gas-phase dissociative electron attachment e⁻ + NiCp(allyl) → NiCp⁻ + allyl by B2GP-PLYP-D3(BJ)//ωB97X-D3(BJ) (remark: not checked against measurements; a ground state's spin is unsure) → thermochemical reaction threshold ΔE(0 K) 2.66 eV
clean Pt(111) compared with amorphous SiO2 with an OH density of 4.1 nm⁻², initial uptake of tricarbonyl(trimethylenemethane)ruthenium after the inhibitor aniline (100 Pa; a layer with a one-molecule gap in each cell wherever it stays), precursor partial pressure 10 Pa by transition-state theory on optB88-vdW//r2SCAN+rVV10 (no better than guessing on published processes) (remark: r2SCAN+rVV10 missed its lab check on sticking probabilities; first steps on ideal surfaces, not a film's selectivity; one patch of a glass that a learned potential made; the limits are for a further step that takes 1 s or no time; the reference surface relaxed to a lower form; the slab has a lower form; this approach missed its lab check on selectivity) → lower limit of log_10[R_uptake(Pt(111))/R_uptake(SiO2)] at 250 °C 4.7, lower limit of log_10[R_uptake(Pt(111))/R_uptake(SiO2)] at 350 °C 4.8, upper bound of log_10(r_Pt(111)/r_SiO2), r = uptake rate, at 250 °C 6.9, upper bound of log_10(r_Pt(111)/r_SiO2), r = uptake rate, at 350 °C 8.7
Pt (Fm-3m), Os on Pt's site at the intrinsic stacking fault on (111) by r²SCAN → QTAIM charge of Os in the site adjacent to the fault plane 0.51 e, nearest-neighbour distance of Os at the site closest to the fault plane 2.754 Å, osmium Bader net charge away from the fault (bulk-like site) 0.53 e, Os nearest-neighbour distance far from the fault plane 2.743 Å, relaxation volume at a bulk-like site far from the fault plane -1.5 Å^3
clean AlN(0001)-2×2 with Al adatoms, neutral In atom on Al's site, 1.00 nm² cell by RPBE//r2SCAN+rVV10 (remark: r2SCAN+rVV10 missed its lab check) → segregation energy from the fifth atomic layer to an adatom's place (negative if favourable) -3.91 eV, segregation energy from the fifth atomic layer to the top atomic layer (a site that bears an adatom) (negative if favourable) -1.89 eV, segregation energy from the fifth atomic layer to the top atomic layer (a threefold site) (negative if favourable) -1.94 eV, segregation energy from the fifth atomic layer to the third atomic layer (negative if favourable) -0.11 eV